Computed values

crystal  space group  system  theory  result
monoclinic ordered In$_{0.25}$Al$_{0.75}$N  Pm, #6  +4.5% biaxial strain in the (001) plane, other dimensions held  DFT (PBE)  mean nearest-neighbour (NN) spacing 1.974 Å; minimum first-shell distance around Al 1.889 Å; longest Al bond length in the first coordination shell 2.040 Å
rhombohedral B$_{5}$N$_{3}$P$_{2}$  R3m, #160  on the lattice of B5N3As2  DFT (PBEsol)  mean nearest-neighbour (NN) spacing 1.685 Å; avg. NN distance at the P site (4 neighbors) 1.902 Å